Computed values

Calculations on the asymmetric 78.6° tilt grain boundary about [110], (0 0 1)/(-7 7 2) in bcc Mo with r²SCAN (remark: not checked against measurements) yield a grain boundary energy of 1.88 J/m².

With r2SCAN+rVV10 in VASP, we obtain for SiH(NMe2)3 adsorbed on amorphous SiO2 with 4.1 Si-CH3 per nm² (non-dissociative adsorption, θ = 0.69 nm⁻²) (remark: not checked against measurements; one small patch, and a learned potential made the glass) an adsorption energy (negative if bound) of -0.68 eV.

Calculations on dissociative electron capture by Y(OH)₃ in the gas phase giving Y(OH)₂ + OH⁻ with ωB97M-V//ωB97X-D3(BJ) (remark: not checked against measurements) yield a thermochemical threshold energy at 0 K of 3.65 eV.

Calculations on Hf(OtBu)4 adsorbed on β-Si3N4(0001) with 6.0 F and 6.0 NH per nm² (non-dissociative adsorption, θ = 0.67 nm⁻²) with r2SCAN+rVV10 yield a deformation energy of the surface of 0.01 eV, a deformation energy of the adsorbate of 0.06 eV, an interaction energy of the deformed adsorbate and surface of -0.88 eV and a nonlocal dispersion term of the adsorption energy of -0.74 eV.

Calculations on an O atom (bonded to 1 In, 1 Ga and 1 Zn; 3.82 Å from the defect) at interstitial H (charge -1; as a hydroxyl; nearest metals In at 2.6 Å, Zn at 2.6 Å, In at 2.6 Å, In at 2.6 Å and Zn at 2.7 Å) in In-Ga-Zn oxide (amorphous, 2:1:1 metal atomic ratio) with r²SCAN (remark: not checked against measurements; a learned potential made the glass; it may ionize in a larger cell; metals trap two of the electrons, and in HSE06 such forms are almost never as stable as charge +1; without the cell's charged background, about 0.2 eV higher per unit of positive charge; with the core hole its sign may differ) yield an initial-state O 1s binding-energy shift (relative to its element's mean in the defect-free film) of -0.45 eV and an initial-state O 1s binding-energy shift (relative to the same atom without the defect) of -0.06 eV.

Calculations on an O atom (bonded to 3 In and 1 Zn; 2.74 Å from the defect) at an O vacancy holding one H (charge -1; as H on metal; the missing O was bonded to 2 In and 2 Zn; nearest metals In at 1.7 Å, Zn at 1.8 Å, In at 2.1 Å, Zn at 2.3 Å and Ga at 3.4 Å) in low-density a-InGaZnO₄ model with ρ = 5.24 g·cm⁻³ with HSE06 on r2SCAN geometries (remark: such values missed their lab check; a learned potential made the glass; it may ionize in a larger cell; metals trap two of the electrons, and in HSE06 such forms are almost never as stable as charge +1) yield a quadrupole coupling C_Q of ¹⁷O of 1.92 MHz.

Calculations on the etch step (*Si)2(*SiH)SiBr + HF(g) → (*Si)2SiBrF + *SiH2 (HF breaking the Si-Si dimer bond) on Si(100)-(2×1), with one H on each dimer atom (1.18 nm² cell) with transition-state theory on r2SCAN+rVV10 (remark: this method missed its lab check on barriers) yield a log10 of the rate of crossing the barrier in s⁻¹ (from the gas at 1 Torr, per free site, 25 °C) of -18.7, a log10 of the rate of crossing the barrier in s⁻¹ (from the gas at 1 Torr, per free site, 250 °C) of -9.4, a log10 of the rate of crossing the barrier in s⁻¹ (from the gas at 1 Torr, per free site, 600 °C) of -4.2, a log10 of the rate constant of crossing the barrier in s⁻¹ (from the adsorbed state, 25 °C) of -14.8, a log10 of the rate constant of crossing the barrier in s⁻¹ (from the adsorbed state, 250 °C) of -3.1 and a log10 of the rate constant of crossing the barrier in s⁻¹ (from the adsorbed state, 600 °C) of 3.1.

Calculations on the reaction Et2S → C4H9S* + H* (by C-H scission; Et2S = diethyl sulfide) on clean Ru(0001) surface (1.01 nm² supercell, gas pressure 10 Pa) with transition-state theory on rev-vdW-DF2//r2SCAN+rVV10 (remark: this method missed its lab check on sticking probabilities) yield a Arrhenius activation energy of the reaction from the adsorbed state (250 °C) of 0.40 eV, a log10 of the rate constant of the reaction from the adsorbed state in s⁻¹ (250 °C) of 9.1, a log10 of the reverse rate constant in s⁻¹ (250 °C) of 5.4 and a log10 of the reaction probability per collision (250 °C) of 0.0.

Calculations on W_Rh at the unstable stacking fault along the 1/6[112̄] slip path on (111) in Rh in Fm3̄m, #225 with r²SCAN yield a Bader charge of W (on the site nearest the fault plane) of 1.17 e, a distance from W to its nearest atom (on the site nearest the fault plane) of 2.617 Å, a Bader charge of W (far from the fault) of 1.18 e, a distance from W to its nearest atom (far from the fault) of 2.666 Å and a relaxation volume (far from the fault) of 1.8 Å³.

Calculations on an ordered monolayer of the phosphonic acid C10H6F17O3P (R-PO(OH)2 → RPO3* + H2, R = 1H,1H,2H,2H-perfluorodecyl) on bare Cu(111) surface (areal density 3.64 nm⁻², 2-molecule supercell) with rev-vdW-DF2 (remark: this kind of calculation missed its lab check; such changes were mostly too negative) yield a change in work function on coating of 1.27 eV.

With HSE06-D3(BJ)//r2SCAN+rVV10, we obtain for the reaction O-[C2H5]* + MoCl5 → O-MoCl4* + [C2H5]Cl at a full inhibitor layer of iodoethane (bound by EtI + H* → C2H5* + HI; 4.5 per nm²) on a-Al₂O₃ (7.2 OH/nm²) (in-plane cell area 1.11 nm²) (remark: not checked against measurements; from a constrained structure, not a true saddle; one patch of a glass that a learned potential made; the slab has a lower form) a transition-state energy (relative to the separated reactants) of 1.77 eV and an activation barrier (from the adsorbed state) of 3.06 eV.

With r2SCAN+rVV10, we obtain for a single Ti atom adsorbed on a suspended 2H-WTe₂ monolayer (remark: the same atoms are lower as another defect; not checked against measurements) a formation energy when neutral (from hcp Ti) of 2.26 eV.

Calculations on pseudomorphic Cu/Rh(100) with r2SCAN+rVV10 (remark: this method missed its lab check on wetting) yield an energy per atom to add monolayer 1 from the unstrained bulk metal (negative if it wets) of -0.33 eV, an energy per atom to add monolayer 2 from the unstrained bulk metal of 0.01 eV, an energy per atom to add monolayer 3 from the unstrained bulk metal of 0.00 eV, a change in surface energy from the first monolayer, against the bulk metal of -0.73 J/m², a binding energy per atom of the first monolayer against free atoms (positive if bound) of 4.46 eV and an energy per atom to bury the first monolayer under the substrate's top layer of 0.56 eV.

Calculations on wurtzite Al₀.₈₃Sc₀.₁₇N alloyed with La at 2.08% of the cation sites (unstressed, disorder represented by a single Al₃₉Sc₈LaN₄₈ quasirandom cell) with HSE (remark: not checked against measurements) yield a lattice constant a of 3.196 Å and a lattice constant c of 5.034 Å.

Calculations on MoIr3 in P63/mmc with PBEsol + Boltzmann transport (remark: the same calculation in r2SCAN missed its lab check) yield a phonon-limited resistivity at 295 K (along a) of 13.5 μΩ cm, a phonon-limited resistivity at 295 K (along c) of 13.2 μΩ cm and a phonon-limited resistivity at 295 K (averaged over directions) of 13.4 μΩ cm.

With r2SCAN + harmonic transition-state theory, we obtain for a Si dangling bond (backed by three C) near the interface of SiO2 on the polar faces of 4H-SiC (0.8 Å into the 4H-SiC from interface 1, the Si face, (0001), of 4H-SiC against SiO2, total charge 0, reaction: Si• + HCl → Si-Cl + H) (remark: one path at one site in one model; the released atom ends up bonded, not free; only H's modes are counted, with one too many at the saddle; no tunnelling; not checked against measurements) a kinetic isotope effect on the reverse rate, hydrogen over deuterium (at 125 °C) of 2.7 and a kinetic isotope effect on the reverse rate, hydrogen over deuterium (at 400 °C) of 1.6.

Calculations on an N dangling bond (backed by three Ga) near the interface of Si3N4 on the polar faces of GaN (0.8 Å into the GaN from interface 2, the N face, (000-1), of GaN against Si3N4, total charge 0, reaction: N-H + H′2 → N-H′ + HH′) with r²SCAN (remark: one path at one site in one model; more than one step, with one saddle converged; not checked against measurements) yield a forward barrier of 1.76 eV and a reverse barrier of 1.76 eV.

Calculations on an O atom (bonded to 3 Hf at 2.00 to 2.10 Å; 3.4 Å into the amorphous HfO2 from the electrode's outer plane) in a stack of a-HfO₂ with Pt(111) top and bottom electrodes with r2SCAN ΔSCF (remark: atoms' shifts narrowly missed their lab check; one small model of the interface; the stack has a lower, rebuilt form; the oxide's binding energies are probably too high) yield a core-level O 1s binding energy (from the Fermi level, calibrated to one measured line) of 529.39 eV.

Calculations on the V_Si–O complex in titanium silicide TiSi in Pnma, #62 (oxygen with 5 Ti in its first coordination shell) with r²SCAN (remark: rough, from a coarse k-mesh) yield a relaxation volume of -4.2 Å³.

With HSE, we obtain for O vacancy in amorphous Ga–Zn–O with a cation ratio Ga:Zn of 5:1 (mean over samples) (remark: a learned potential made the glass; not checked against measurements; the RPA puts such levels lower in energy) a transition level below conduction band (+2/0, between each charge's most stable site) of 0.36 eV.

With PBEsol on r2SCAN geometries, we obtain for the neutral W vacancy (V_W) in tungsten nitride W₂N in I4₁/amd, #141 (remark: not checked against measurements; may be off by 1 eV or more, as the host rearranges round the W vacancy; the host's order may not be its lowest; two searches gave different forms of the vacancy; the vacancy reconstructs) a formation energy (against bulk W) of -2.11 eV.

With r2SCAN+rVV10, we obtain for the reaction HfCp(NMe2)3 → Hf(C5H5)(NMe2)2* + NMe2* (HfCp(NMe2)3 = (cyclopentadienyl)tris(dimethylamido)hafnium) at a full inhibitor layer of ethanethiol (bound by EtSH → C2H5S* + ½ H2; 6.1 per nm²) on clean W(110) surface (in-plane cell area 1.48 nm²) (remark: not checked against measurements; from a constrained structure, not a true saddle) a transition-state energy (relative to the separated reactants) of 4.99 eV, an activation barrier (from the adsorbed state) of 5.50 eV and a shift of the transition-state energy by the inhibitor (inhibited less uninhibited surface, each at its best site) of 7.96 eV.

With transition-state theory on optB88-vdW//r2SCAN+rVV10, we obtain for the reaction [C2F3O2]* + MoCl5 → Cl* + [C2F3O2]MoCl4* at a full inhibitor layer of CF3COOH (bound by CF3COOH → C2O2F3* + ½ H2; 5.6 per nm²), less one molecule per cell, on clean (100)-oriented TiN surface (1.78 nm² supercell, gas pressure 10 Pa) (remark: not checked against measurements; from a constrained structure, not a true saddle; with estimated vibrations) a log10 of the rate constant of the reaction from the adsorbed state in s⁻¹ (400 °C) of -4.9.

Calculations on TaN in P-6m2 (WC-type structure, in shear on (10-11) along [-12-10], other stresses relaxed) with GGA-PBEsol yield a true shear stress (at 1.4% shear strain) of 3.30 GPa, a true shear stress (at 3.5% shear strain) of 8.33 GPa, a true shear stress (at 7% shear strain) of 16.5 GPa, a true shear stress (at 10.5% shear strain) of 23.5 GPa, a true shear stress (at 14% shear strain) of 28.9 GPa and a true shear stress (at 17.5% shear strain) of 31.3 GPa.